SeSnTeZn, two-dimensional (2D) nanosheet
functional: SOGGA
remark: doubtful
E_vac − E_CBM: 4.50 eV

NbPt2, slab cut parallel to the (110) plane, t ≈ 10 Å, outermost Nb atoms replaced with Ti
functional: DFT (LDA)
calculated Eg: 0.00 eV

Ag3Al4CuPt2Rh2Ti4 [I-42m, No. 121]
functional: DFT-HSE06
average DOS within approximately ±0.4 eV of the Fermi level: 0.443 states/eV per atom
Ti2RhPtCu2Al2–Ti2RhPtAg2Al2 mixing energy (P-4m2 endmembers as reference): 4.158 meV/atom

CuOSSc [R-3m, No. 166], oxygen-site selenium, 1 of 8 replaced
functional: DFT-HSE06
remark: doubtful: it includes the strain energy of another functional's geometry
ΔE_sub: 4.90 eV